First-principles data

monoclinic ZrO2 (P21/c), Ga on Zr's site, charge +2, spin 3/2, about C1 symmetry, nucleus: Zr with 7 O at 2.02 to 2.29 Å, 2.29 Å from the atom with the most spin by DD-PBE0 on HSE06 geometries (remark: a lower, rearranged state exists; the isotropic part is numerically unsure by about 3 MHz; the isotropic part lacks core polarization) -> isotropic ⁹¹Zr hyperfine coupling a 5.79 MHz
ordered Hf0.5Zr0.5O2 (Pc, No. 7), La dopant on a Hf site, polar orthorhombic phase, Hf and Zr in alternate (001) planes, charge +2, spin 3/2, about C1 symmetry, nucleus: Zr with 7 O at 2.03 to 2.28 Å, 8.26 Å from the atom with the most spin by PBEsol on HSE06 geometries (remark: a lower, rearranged state exists; the defect's images may have set the spin's place; the isotropic part is numerically unsure by about 3 MHz; the isotropic part lacks core polarization) -> isotropic ⁹¹Zr hyperfine coupling a -2.80 MHz